First-principles data

| compound | space group | case | theory | remark | Fermi-contact hyperfine coupling of ²⁰⁷Pb [MHz] | b for ²⁰⁷Pb (A∥ = a + 2b) [MHz] |
|---|---|---|---|---|---|---|
| β-Ga2O3 | C2/m | Pb on Ga's site, charge 0, spin 1/2, on the Ga site with 6 O at a mean 2.00 Å, about Cs symmetry, nucleus: Pb with 6 O at 2.19 to 2.35 Å, part of the defect and with the most spin | HSE06 | this charge is never the stable one; the isotropic part lacks core polarization | 40037 | -11.3 |